HISS run on V_Si near the interface of HfO2/SiO2 on Si0.75Ge0.25(001) strained to Si, interface 4 (SiO2 at the lower (001) face of Si0.75Ge0.25), 3.1 Å into Si0.75Ge0.25, bonded to 2 Ge + 2 Si (remark: one site in one model; a nearby site is lower; a lower state of another sort isn't counted; not converged with the cell's size; the same calculation in HSE06 missed its lab check) finished: Et − Ev (+1/0), Si0.75Ge0.25 = 0.23 eV, Et − Ev (0/-1), Si0.75Ge0.25 = 0.52 eV
r2SCAN+rVV10 run on w-Al0.67Sc0.33N(0001) capacitor (Mo(110) electrodes, shorted, V = 0), 8 cation planes thick, ordered alloy with zigzag chains of the rarer cation, at -1% biaxial strain, bcc Mo strained to fit the film, abrupt single-domain model (remark: this method missed its lab check; the electrode is strained by up to 5.3%; includes any change in the interface's bonding) finished: ΔφBn on switching P from pointing toward the electrode to pointing away from it = 0.10 eV, effective electrode screening length (λ_eff) = 0.004 Å
HSE06 on r2SCAN geometries run on a-Ga-Zn-O (cation ratio Ga:Zn = 1:2), Zn atom (bonded to 4 O at 1.90 to 2.02 Å), defect-free, melt-quenched sample 4 (remark: such values missed their lab check; a learned potential made the glass) finished: C_Q (e²qQ/h) of ⁶⁷Zn = 28.6 MHz
r2SCAN+rVV10//rev-vdW-DF2 run on hydrogen abstraction from H2O* by hfac* yielding OH* and Hhfac* on the (100) face of iridium, Hhfac: hexafluoroacetylacetone (enol), hfac: hexafluoroacetylacetonate (remark: not checked against measurements) finished: ΔE_rxn (species adsorbed separately) = -0.37 eV
rev-vdW-DF2 run on vacancy of Sn beside an adatom of H in free-standing monolayer 1T-SnS2 (remark: not checked against measurements) finished: pair binding energy (neutral defects, > 0 is attractive) = 1.31 eV
LAK on r2SCAN geometries run on Ga2O3 in the amorphous state, O atom (bonded to 3 Ga; 2.84 Å from the defect) at an O vacancy (charge 0; the missing O was bonded to 3 Ga; nearest metals Ga at 1.4 Å, Ga at 1.5 Å, Ga at 2.3 Å, Ga at 3.3 Å and Ga at 3.3 Å) (remark: such values missed their lab check; a learned potential made the glass) finished: ¹⁷O QCC (C_Q) = 5.05 MHz
ωB97M-V/SMD//B3LYP-D4 run on Ti–O bond cleavage in Ti(OH)3-OTi(OH)3 (a cluster model of TiO2) by H3PO4 in aqueous solution, 1 M etchant, 2 more waters treated explicitly, bond from the metal to the incoming group forms first (remark: this method missed its lab check; includes the metal's uptake of water; the metal may hold too few waters; forms with a further bridge, which can be much lower, were left out) finished: ΔG of the reactant complex vs. separated reactants (25 °C) = -22.4 kJ/mol, Gibbs free energy of the first transition state (Ti-O bond formation) relative to the separated reactants at 25 °C = -20.9 kJ/mol, Gibbs energy with respect to the infinitely separated reactants of the intermediate with the bond intact and a new group other than water coordinated to the metal at 25 °C = -43.1 kJ/mol, Gibbs free energy of TS2 (Ti–O bond cleavage) relative to the separated reactants at 25 °C = 9.2 kJ/mol, product-complex free energy at 25 °C, referenced to the free reactants = -15.1 kJ/mol
ωB97M-V/SMD//B3LYP-D4 run on intermediate minimum along the reaction coordinate for Cd–S scission by HBr in the water-solvated CdS model cluster Cd(OH)(H2O)2-SH, 3 further explicit waters, etchant at 1 mol/L, its parts already together, a path on which the metal first binds the new group; at this point: with the bond whole and a new group other than water on the metal finished: WBI(Cd–S_leaving) = 0.38, partial charge on the central Cd from IAO population analysis = 1.41 e, partial charge on the leaving sulfur from intrinsic atomic orbital analysis = -0.77 e, WBI(Cd–Br, new bond) = 0.28
r2SCAN molecular dynamics run on initially bare cubic TaN(100), then modified (added O: 7.8 per nm²), recoil ejection of O from the surface, kick along the outward normal to the O atom, which has 2 O-Ta bonds to the surface and is outermost, 0.77 nm² cell at 0 K, one trajectory after a recoil of 11.1 eV finished: perpendicular kinetic energy E⊥ of O at 54.72 fs = 1.37 eV
r2SCAN molecular dynamics run on MgO(100) with each replaced O exchanged for 2 F, 0.7 per nm², starting from the bare surface, recoil ejection of F from the surface, F atom 1.86 Å below the topmost atom, with 5 F-Mg bonds to the surface, 15.3 eV recoil along the outward surface normal, 1.41 nm² cell, 0 K, single trajectory finished: peak restoring force on F = 6.43 eV/Å, fluorine height increase Δh at peak force = 1.07 Å, θ_exit (from the surface normal, as the F comes clear) = 43 degrees, lateral KE of the ejected F as it comes clear = 2.39 eV, slab KE as F clears the surface = 1.53 eV, maximum substrate atom displacement at the moment of F escape = 1.50 Å
r²SCAN run on a-In-Ga-O (cation ratio In:Ga = 3:1), O atom (bonded to 4 In at 2.09 to 2.26 Å), defect-free, melt-quenched sample 5 (remark: such values missed their lab check; a learned potential made the glass) finished: ¹⁷O QCC (C_Q) = -1.75 MHz, electric field gradient asymmetry parameter = 0.14
ωB97M-V//r2SCAN+rVV10 run on InP (110) surface, no adsorbates, etch step *InCl2 + Cl2(g) → *InCl2-Cl + Cl (on 1 P), where Cl is shared with In (Cl2 splitting its Cl-Cl bond; once the site has reacted with 2 Cl2), 1.47 nm² supercell (remark: not checked against measurements; the reference surface relaxed to a lower form) finished: reaction energy relative to the separated reactants = -2.80 eV
r²SCAN run on a-InGaZnO (In:Ga:Zn = 2:1:1), Zn atom (bonded to 4 O; 3.74 Å from the defect) at an O vacancy with one H 3.1 Å away (charge -1; as H on metal; the missing O was bonded to 1 Ga and 2 Zn; the metals nearest to the vacant site are Zn at 1.6 Å, Ga at 1.6 Å, Zn at 2.2 Å, Zn at 2.6 Å and In at 3.3 Å) (remark: not checked against measurements; a learned potential made the glass; the structure isn't a minimum in HSE06; it may ionize in a larger cell; metals trap two of the electrons, and in HSE06 such forms are almost never as stable as charge +1; without the cell's charged background, about 0.2 eV higher per unit of positive charge; with the core hole its sign may differ) finished: initial-state ΔBE(Zn 1s) vs. the Zn mean in the defect-free film = 0.20 eV, defect-induced initial-state shift in the Zn 1s binding energy of the same atom = 0.03 eV
r2SCAN on HSE06 geometries run on α-quartz silicon(IV) oxide (space group No. 154), complex of gallium incorporated on the silicon sublattice and sodium in an interstitial position (Ga(Si)–Na(i)), charge +1, spin 1/2, about C1 symmetry, nucleus: Si with 4 O at 1.59 to 1.70 Å, 1.7 Å from the atom with the most spin (remark: HSE06, which gave the structure, may spread the hole too far) finished: Voronoi atomic spin population ρ = -0.013 electrons
G0W0@ωB97X-D3(BJ)//ωB97X-D3(BJ) run on gaseous In(allyl)3, name: tris(allyl)indium finished: ionization energy of occupied level 1, counted from the highest, degenerate levels grouped = 8.0 eV
r2SCAN + harmonic transition-state theory run on added chlorine atom in amorphous TiSi, without quantum tunnelling, averaged across cells (remark: not checked against measurements; a site's energy may be too low, if the glass itself settled; a most stable site has a host atom moved to another place, and a lower one may have been missed; one hop may have a higher saddle; a saddle's energy may be too low, if the glass itself settled; an unconverged hop may be higher; for H in metallic glasses such barriers are mostly above the measured ones; a learned potential made the glass; may be off by several orders of magnitude) finished: decadic logarithm of the 25 °C diffusion constant in m²/s = -54.4, decadic logarithm of the 100 °C diffusion constant in m²/s = -44.9, decadic logarithm of the 400 °C diffusion constant in m²/s = -28.0
r2SCAN+rVV10 run on clean GaAs(111)A-2×2, reaction Sb(CH3)3(g) → Sb(CH3)2* + CH3* (dissociative adsorption; Sb(CH3)2 goes to the Ga atom and CH3 to the As atom) at two bonded surface atoms (bare Ga and bare As), 1.66 nm² cell finished: d(Sb-Ga) of the new bond, product = 2.64 Å, d(C-As) of the new bond, product = 1.98 Å
LDA on r2SCAN+rVV10 geometries run on freestanding HfO2 membrane with (011) faces and 8 cation layers, derived from the polar oIII polymorph (Pca2_1), c as polar axis, positive polar surface functionalized with OH⁻ and negative one with H⁺, areal density 2 per 37 Å² each (remark: not checked against measurements; includes the effect of the field from its faces' net charge; the bare film is only metastable; it may have no barrier to the lower form; only metastable) finished: reaction energy relative to the bare film per pair of charges added to the surfaces, with uptake of H2O (negative if favorable) = -2.128 eV
optB88-vdW//rev-vdW-DF2 run on the reaction Me-amd* → CH3NC(CH3)NCH2* + H* on Ru(10-15) precovered with 23.6 B per nm², 1.35 nm² cell, Me-amd: N,N'-dimethylacetamidinate (remark: the same calculation in rev-vdW-DF2 missed its lab check on clean surfaces' barriers; the barrier may be far too high, as the path may not begin at the reactant's lowest pose; the surface itself rearranges; the search may have missed a lower arrangement of the layer; the barrier may be too low, as DFT didn't follow the whole path) finished: ETS(covered) − ETS(clean), both relative to the gas phase = -0.12 eV
LAK with a full core hole on r2SCAN geometries run on a-InGaZnO (In:Ga:Zn = 1:2:1), O atom (neighbours Ga at 1.80 Å (which has 4 O), Zn at 1.89 Å (4 O), In at 2.05 Å (5 O)), no defects, quench no. 5, restructured to lower energy, spectral broadening 1 eV, energy calibration based on the experimental peak position of ZnO (remark: such values missed their lab check; a learned potential made the glass) finished: photon energy at which the O K-edge absorption cross section first reaches 0.25 Mb = 531.95 eV, centroid energy of the O K-edge absorption spectrum between 528 and 548 eV = 538.79 eV, 1st peak energy in O K-XANES (of 2 peaks) = 534.6 eV, energy of the 2nd of 2 peaks in the O K-edge XANES = 538.8 eV
optB88-vdW on rev-vdW-DF2 geometries run on bare WC(0001), ending in W, ordered monolayer of the amine C10H6F17N (R-NH2 → RNH2*, R = 1H,1H,2H,2H-perfluorodecyl), 3.42 molecules/nm², 1 per cell (remark: not checked against measurements) finished: reaction energy per molecule relative to the uncoated surface and gas-phase molecules (negative = favorable) = -2.44 eV
HSE06-D3(BJ)//r2SCAN+rVV10 run on H-passivated Ge(110), reaction Ga(CH3)3(g) + H* → Ga(CH3)2* + CH4(g) (exchange with a surface group; the two bonds swap partners) at a surface Ge atom, 1.36 nm² supercell (remark: not checked against measurements) finished: activation energy from the adsorbed state = 1.10 eV, TS energy vs. separated reactants = 0.56 eV, reverse barrier from the adsorbed products = 1.92 eV, overall activation energy, largest rise from any state to a later one, with desorption included = 1.10 eV
HSE06 on r2SCAN geometries run on AlN (space group P63mc), interstitial Li at the threading mixed (a+c) dislocation, Burgers vector 1/3⟨11-23⟩, line along [0001], glide plane (1-100), lowest core structure found, one defect per 10.0 Å of line (remark: the same calculation in r2SCAN missed its lab check in Si; the core shifts or is rebuilt, so it depends on the defects' spacing; may not be converged with the cell's size) finished: segregation energy from the bulk (charge state +1) to the dislocation core (charge state 0), Fermi level at mid-gap, sign chosen so that positive means attraction = 1.53 eV, defect–dislocation interaction energy at defect charge q = +1, with attraction counted as positive = 1.22 eV
rev-vdW-DF2 run on cyclo[CH(CH3)CH2CH2CH2CH2] adsorbed on Si-terminated HfSi(210) (axes b < c < a) (remark: this method missed its lab check) finished: adsorption energy (negative values indicate binding) = -0.67 eV, formation energy relative to CH4(g) and H2(g) = 3.34 eV